Simulation summary

amorphous InGaZnO4 of low density (5.53 g/cm³), O atom (bonded to 2 In and 1 Ga; 3.54 Å from the defect) at interstitial H (charge +1; as a hydroxyl; nearest metals Ga at 2.5 Å, In at 2.7 Å, In at 2.7 Å, In at 2.8 Å and Zn at 3.1 Å) | DFT (r2SCAN) (remark: not checked against measurements; a learned potential made the glass; without the cell's charged background, about 0.2 eV higher per unit of positive charge; with the core hole its sign may differ) | initial-state O 1s binding-energy shift (relative to its element's mean in the defect-free film) -0.23 eV | initial-state O 1s binding-energy shift (relative to the same atom without the defect) 0.15 eV